crystal	symmetry	functional	result
TiLa$_8$	I4/mmm, tetragonal	DFT-r2SCAN	plasma frequency ω$_p$ 3.05 eV; rms electron group velocity at E$_F$ 3.10 ×10⁵ m/s; interconnect figure of merit ρλ 17.9 ×10⁻¹⁶ Ω m²; minimum plasma energy ħω_p 2.88 eV; maximum plasma frequency 3.36 eV; figure of merit ρλ along the optimal transport axis 14.2 ×10⁻¹⁶ Ω m²
NbCu$_2$EuSr$_2$O$_8$	I4/mcm, tetragonal	DFT-r2SCAN	in-plane (ab) electron effective mass 16 m_0
NaPTeO$_5$	P$\bar{1}$, triclinic	DFT-r2SCAN	EFG tensor eigenvalue V$_{zz}$ for Na -0.77 ×10²¹ V/m²; EFG asymmetry parameter η at the Na site 0.45; magnitude of C$_Q$(Na) 1.94 MHz; highest zero-field quadrupole resonance frequency of the Na nuclei 1.00 MHz; EFG tensor eigenvalue V$_{zz}$ for P -3.53 ×10²¹ V/m²; EFG asymmetry parameter η at the P site 0.12
Mn$_2$NbHf	P4/mmm, tetragonal	DFT-r2SCAN	average QTAIM atomic volume of Hf 16.1 Å³; average QTAIM atomic volume of Nb 19.3 Å³; average QTAIM atomic volume of Mn 16.4 Å³
Zn$_7$Ag$_6$	R$\bar{3}$m, rhombohedral	DFT-r2SCAN	ε′(633 nm) -16; imaginary permittivity ε″ at 633 nm 27
Pt$_2$Ba$_7$Na$_3$	Cmmm, orthorhombic	DFT-r2SCAN	unscreened Drude plasma energy 2.32 eV; smallest eigenvalue of the unscreened plasma frequency tensor 1.97 eV; lowest volume plasmon energy E$_p$ 6.40 eV; quasi-static Q$_{LSPR}$ (−ε$_1$/ε$_2$) at 633 nm 1.2; solar absorptance of an opaque sample 44 %; visible transmittance T$_{vis}$ at a film thickness of 10 nm 67 %
USrKCl$_6$	P$\bar{3}$1c, trigonal	r²SCAN+U	K 3p orbital occupancy per atom 6.0; normalized first moment of the occupied K 3p projected density of states about the VBM -14.16 eV; U 6d orbital occupancy per atom 1.6; U 5f orbital occupancy per atom 3.2; normalized first moment of the occupied U 5f projected density of states about the VBM -0.06 eV; Cl 3p orbital occupancy per atom 5.6
YCl$_3$	P$\bar{3}$1c, trigonal	r²SCAN+rVV10	VB1–VB2 splitting 0.13 eV